Compound & Space group & Case & Theory & Result \\
\hline
intermetallic Hf2V3Re & P63/mmc & - & r2SCAN meta-GGA & mean atomic volume 16.3 Å^3/atom \\
lead tin telluride PbSn2Te4 & R-3m & - & r2SCAN+rVV10 & mean atomic volume 32.4 Å^3/atom \\
copper zinc titanium sulfide Cu2ZnTiS4 & I-4 & - & HSE06 hybrid DFT & mean atomic volume 19.2 Å^3/atom \\
TiSiAs & P4/nmm & - & r2SCAN meta-GGA & ΔHf -0.66 eV/atom \\
CoHf(BO3)2 & R-3 & - & HSE06 hybrid DFT & computed direct band gap 5.01 eV; density 5.97 g/cc; energy relative to competing phases 38 meV/atom \\
NaBaAgSiO4 & P212121 & - & HSE06 hybrid DFT & computed VBM–CBM gap 3.78 eV \\
calcium ruthenium oxide Ca2Ru3O8 & R-3m & - & r2SCAN meta-GGA & ΔHf -1.83 eV/atom \\
SrPd2Si2 & I4/mmm & (112) surface, sites: 2 & the study of adsorption in the RPA (on RPBE's orbitals and structures) & ΔE_RPA (top − best non-top site) for H adsorption -0.61 eV \\
intermetallic Zr4W3Mo3Re2(10-17) & R-3m & - & r2SCAN meta-GGA & surface energy per unit area 3.06 J m-2 \\
CsZr4N5 & P63/mmc & - & r2SCAN+rVV10 & net magnetization 0.00 μB/atom \\
CuAsS2 & R-3 & - & r2SCAN+rVV10 & net magnetization 0.00 μB/atom \\
copper(I) tetrabromoaluminate (CuAlBr4) & Pna21 & Se substitutional on Br & r2SCAN+rVV10 & room-temperature spectral width of the acceptor emission 0.34 eV \\